We ran PET-MAD-S 1.6+D3(BJ) (machine-learned potential) on Ga3AlP2As2 in Fmm2 (+1.5% biaxial strain in the (100) plane) and found that its strain energy per atom is 4.836 meV atom⁻¹ and its direction-averaged in-plane stress σ$_{ip}$ (positive for tension) is 2.360 GPa. We ran r²SCAN on orthorhombic Hf$_3$Zr$_2$MnGaSb$_2$ in Amm2 (FM state) and found that its heat of formation is -0.50 eV atom⁻¹. We ran WC on triclinic CsRbP$_2$O$_5$ in P1 (remark: doubtful) and found that its electron effective mass is 3.03 m₀. We ran revTPSS on rhombohedral VO (vanadium monoxide) in R$\bar{3}$m (initial space group R$\bar{3}$m) and found that its density of states within about 0.4 eV of the Fermi energy is 0.658 states/eV per atom.